Calculated properties

crystal; symmetry; system; functional; remark; result
Hf0.5Zr0.5O2 + 6.25 at.% Mg (cation basis), orthorhombic Pbca, antipolar, with 3.12% of O sites empty to balance the dopant charge; -; Hf15Zr15Mg2O62 SQS supercell, one configuration, matched to the polar phase's (001) plane at -2% biaxial strain, own lowest-energy orientation; r2SCAN+rVV10; -; "average AIM (Bader) charge of Mg 1.77 e; average AIM (Bader) charge of Hf 2.72 e; average AIM (Bader) charge of Zr 2.68 e; average AIM (Bader) charge of O -1.36 e"
amorphous InGaZnO_x (In/Ga/Zn molar ratio 1/2/1); -; In atom (bonded to 5 O at 2.05 to 2.28 Å), quenched structure 7, no defects; HSE06 on r2SCAN geometries; "such values missed their lab check, which had only other elements; a learned potential made the glass"; ¹¹⁵In quadrupolar coupling constant C_Q -88 MHz
an extra Zn atom in amorphous SiBCN with 8% H; -; charge 0, mean over cells' lowest sites; PBEsol on r2SCAN geometries; "not checked against measurements; the glass is a bond-switching model; the guest binds to a flaw of the glass in some cells; the glass settled further in some cells"; "solution energy referenced to bulk Zn -0.64 eV; E_sol (ref. free Zn atom) -2.22 eV"
monoclinic HfO2; P21/c; N on O's site next to Ta on Hf's site, in its lowest form at each charge; DD-r2SCAN; "its two charges lie on unlike sites or axes; not checked against measurements"; "(-/0) acceptor level above the valence band 5.49 eV; ∂(ε(0/-1) − E_VBM)/∂P 24 meV/GPa; pressure coefficient of the depth of the (0/-1) charge transition level below the conduction band edge -16 meV/GPa"
Ge(111):H; -; reaction GeCl2(g) + H* → GeHCl2* (insertion in a surface bond) at a surface Ge atom, periodic surface cell, 1.25 nm²; RPBE//r2SCAN+rVV10; not checked against measurements; "pre-reaction adsorption energy, negative when bound 0.04 eV; reaction energy ΔE, separated reactants → product -0.23 eV"
one adsorbed indium atom at a step with a triangular microfacet (B type) on the (111) surface of copper; -; -; transition-state theory on PBEsol with r2SCAN+rVV10's prefactor; the same calculation in r2SCAN+rVV10 missed its lab check on barriers; "ledge-diffusion hop rate per path along the step bottom at 25 °C 1.2e+08 s⁻¹; ledge-diffusion hop rate per path along the step bottom at 100 °C 8.2e+08 s⁻¹; ledge-diffusion hop rate per path along the step bottom at 250 °C 7.3e+09 s⁻¹; ledge-diffusion hop rate per path along the step bottom at 400 °C 2.4e+10 s⁻¹"
interstitial Cl in amorphous Ga-Zn-O with an Ga/Zn atomic ratio of 2/1; -; site-averaged value; HISS + transition-state theory with r2SCAN prefactors; "a learned potential made the glass; not checked against measurements; a lower hop is often missed; one hop doesn't show how mobile it is"; "log10 of the Cl hopping rate in s⁻¹ over the lowest barrier, charge state -1, at 100 °C -6.2; log10 of the Cl hopping rate in s⁻¹ over the lowest barrier, charge state -1, at 250 °C -0.9; log10 of the Cl hopping rate in s⁻¹ over the lowest barrier, charge state -1, at 400 °C 2.1"
reaction chd* → cyclo[CH2CHCHCHCHCH]* + H* on Rh(111) precovered with 1.9 (Cp) per nm²; -; 1.57 nm² cell, chd: 1,3-cyclohexadiene; optB88-vdW//rev-vdW-DF2; "the same calculation in rev-vdW-DF2 missed its lab check on clean surfaces' barriers; the clean surface's cell may differ in width; the clean surface's value is doubtful"; difference in gas-referenced transition-state energy between the covered and clean surfaces (covered − clean) 0.32 eV
beta-gallium oxide; C2/m; O-Hf pair (O_i–Hf_Ga), charge-state-specific ground-state geometry; DD-r2SCAN; "the pair may not be bound; not checked against measurements"; "charge-state +2 relaxation volume, Fermi level pinned to the valence band edge 15.5 Å3; V_rel (q = +2, EF = CBM) 29.8 Å3"
amorphous InGaZnO_x (In/Ga/Zn molar ratio 1/1/4); -; "O atom (bonded to 1 Ga and 3 Zn; 3.64 Å from the defect) at interstitial H (charge -1; as a hydroxyl; nearest metals Zn at 2.5 Å, Zn at 2.5 Å, Zn at 2.5 Å, Zn at 2.8 Å and Ga at 3.2 Å)"; LAK on r2SCAN geometries; "such values missed their lab check; a learned potential made the glass; it may ionize in a larger cell; metals trap two of the electrons, and in HSE06 such forms are almost never as stable as charge +1"; ¹⁷O quadrupolar coupling constant C_Q 1.85 MHz
Si0.75Ge0.25(001)/SiO2 interface with Si0.75Ge0.25 pseudomorphically strained to Si; -; Si dangling bond (backed by two Si and one Ge, a model of the Pb1 centre) with added H near the interface, 1.0 Å deep in Si0.75Ge0.25, measured from interface 1; r2SCAN meta-GGA; "one site in one model; a lower structure may be missing; the same calculation in HSE06 missed its lab check"; passivation reaction energy relative to H2 molecules, with the Fermi level at Si0.75Ge0.25 midgap (negative if exothermic) -1.00 eV
Zn0.67Mg0.33O in the zinc blende structure with Se on 4.17% of anion sites; -; zero pressure, one Zn32Mg16O46Se2 SQS; HSE06 on r2SCAN+rVV10 geometries; not checked against measurements; relative energy (wurtzite phase = 0) 28.6 meV per formula unit
the gas-phase protolysis SiF3CH3 + HF → SiF4 + CH4; -; -; PBE0-D3(BJ)//ωB97X-D3(BJ); the same calculation in ωB97M-V missed its lab check on activation energies; ΔH‡(298 K) relative to separated reactants on the singlet surface 136.7 kJ mol⁻¹
reaction Ru(acac)2(CO)2(g) → Ru(s) + 6 CH2CO(g) + H2(g); -; acac: acetylacetonate; ωB97M(2) with measured sublimation enthalpies; the same calculation in ωB97M-V missed its lab check; 298 K reaction enthalpy 8.62 eV
amorphous In-Ga-Zn oxide (In:Ga:Zn = 1:3:6); -; "Zn atom (neighbours O at 1.91, 1.99, 2.00 and 2.07 Å; nearest metal Ga at 2.96 Å; 2.43 Å from the defect) at interstitial H (charge +1; as a hydroxyl; nearest metals Zn at 2.3 Å, Zn at 2.4 Å, Zn at 2.5 Å, Zn at 2.6 Å and In at 2.8 Å)"; HSE06 ΔSCF on r2SCAN geometries; "not checked against measurements; a learned potential made the glass; includes a lasting rearrangement of the glass; without the cell's charged background, about 0.2 eV higher per unit of positive charge"; XPS chemical shift ΔEb of the Zn 2p level relative to its mean in the defect-free film -0.35 eV
cobalt (Co); P63/mmc; self-supporting film (orientation (0001), thickness 1.19 nm), slab of 6 atomic layers, ordered N adlayer (9.6 atoms/nm²) on the top surface; r2SCAN on rescaled PBEsol geometries; not checked against measurements; adsorption energy per N atom relative to ½ N2 (negative = bound, no ZPE) 0.30 eV
decomposition of adsorbed CoH(PF3)4 to adsorbed Co(PF3)4 and adsorbed H on silicon-terminated CoSi2(111) with 16.1 preadsorbed silicon atoms per square nanometer; -; cell cross-section 1.49 nm^2; rev-vdW-DF2; "this method missed its lab check on clean surfaces' barriers; no saddle, and the path may rise further"; "proposed-path barrier height above the adsorbed initial state 0.26 eV; apparent activation energy along the proposed path, relative to the reactant in the gas phase -0.26 eV"
bare anatase TiO2(101) slab; -; ordered monolayer of the carboxylic acid C12H25NO2 (R-COOH → RCOO* + H*, R = 11-aminoundecyl, H* on a surface anion), 3.45 molecules/nm², 2 per cell; rev-vdW-DF2; this kind of calculation missed its lab check; d_SAM (top uncoated-surface atom to top adsorbate atom, excl. H) 11.5 Å
monoclinic zirconia; P21/c; Ta-Mg pair (Ta_Zr–Mg_Zr), charge 0, spin 1/2, about C1 symmetry, nucleus: Zr with 7 O at 2.06 to 2.26 Å, 2.26 Å from the atom with the most spin; PBEsol on HSE06 geometries; this charge is never the stable one; "quadrupole interaction constant eQV_zz/h for zirconium-91 -27.9 MHz; site spin magnetisation (Voronoi-cell integration) -0.012 electrons"
Mo at the Σ3 (112)[1-10] coherent twin boundary in bcc W; -; on W sites, solute coverage 1.36 atoms/nm²; r2SCAN meta-GGA; -; "nearest-neighbour Mo–W spacing (minimum) 2.71 Å; net Bader charge of the Mo solute atom 0.13 e; expansion normal to the boundary relative to the clean boundary 0.00 Å"
gaseous AuBr3; -; name: gold tribromide; CCSD(T)//ωB97X-D3(BJ); -; adiabatic electron affinity 4.38 eV
single Co adatom on monolayer h-BN under 3% of biaxial tension; -; -; HSE06+D3(BJ)//r2SCAN+rVV10; the same calculation in r2SCAN+rVV10 missed its lab check on metal adatoms; energy of adsorption from the free atom (negative for stable adsorption) -0.263 eV
bare (100)-oriented TiN surface; -; ordered monolayer of the carboxylic acid C7HF5O2 (R-COOH → RCOO* + ½ H2, R = pentafluorophenyl), 3.2 molecules/nm², 2 per cell; rev-vdW-DF2; -; "avg. no. of bonds to substrate 2.5 per molecule; average distance from the adsorbate's O to the surface Ti atoms it is bonded to 2.10 Å; adsorbate fluorine to surface titanium bond length 2.37 Å"
reaction Cu(CF3C(O)CC(CF3)O)(hfac)* → Cu(hfac)* + CF3C(O)CC(CF3)O* on Al/Cu-terminated θ-CuAl2(101); -; hfac: hexafluoroacetylacetonate; rev-vdW-DF2; "this method puts whole depositions too far uphill; the surface itself rearranges"; reaction energy relative to isolated adsorbed species, without coadsorbate interactions -1.72 eV